Simulation summary

We ran r²SCAN on one helium atom introduced into the amorphous WN structure (in one cell, at the highest saddle of the easiest endless path, with nearby atoms W 1.76, N 1.79, N 2.05 Å away) (remark: a learned potential made the glass; no mode is imaginary here, as the unstable one also moves the host) and found that its vibrational frequency of He in the fixed host (lowest of three modes) is 344 cm⁻¹, its vibrational frequency of He in the fixed host (middle of three modes) is 697 cm⁻¹ and its vibrational frequency of He in the fixed host (highest of three modes) is 1300 cm⁻¹.